[r2SCAN+rVV10] AgLa5Te4 (space group Immm): number of 5s electrons per tellurium atom in filled states = 1.6, band center ε_5s − EF of occupied Te states = -12.08 eV, number of 5p electrons per tellurium atom in filled states = 4.3, band center ε_5p − EF of occupied Te states = -3.82 eV
[r²SCAN] Y5Si2Se2 (space group Cmce): calculated band gap Eg = 0.0 eV
[r2SCAN+rVV10] K4FrH5 (space group C2/m): effective electron mass in the b direction = 0.43 m₀, effective electron mass at 15° to the [101] direction = 0.64 m₀, effective electron mass at 4° to the [10−1] direction = 0.89 m₀
[r²SCAN] Gd3MgAlS7 (space group P63), 155Gd Mössbauer spectrum: gadolinium isomer shift δIS (rel. to source in SmPd3 matrix) = 0.57 mm/s, signed quadrupole coupling constant (QCC) of Gd = -4.91 mm/s, EFG tensor eigenvalue Vzz for Gd = -11.2 ×10²¹ V/m², EFG asymmetry parameter η at the Gd site = 0.25
[r²SCAN] GaRuCoZr (space group F-43m): magnetic moment = 0.0 Bohr magnetons per atom
[r²SCAN] AlMg12Ca16 (space group Cm): avg. Bader vol. (Ca) = 20.3 Å3, avg. Bader vol. (Mg) = 46.1 Å3, avg. Bader vol. (Al) = 58.5 Å3
[r2SCAN+rVV10 shifted to the HSE06 gap] TbCsGeS4 (space group P21) (remark: 4f levels left out): direct-transition absorption onset at α = 1 × 10⁴ cm⁻¹ = 3.66 eV, calculated onset–gap separation (E_onset − E_gap) = 0.17 eV, direct-transition absorption onset at α = 10 × 10⁴ cm⁻¹ = 4.16 eV, direct optical absorption coefficient α at λ = 589 nm = 0.00 per μm, theoretical maximum power conversion efficiency of a 0.5 μm thick solar cell from direct absorption = 0.6 %
[r2SCAN+U] VSi2O6 (space group C2/c): cell volume per atom = 11 Å³ per atom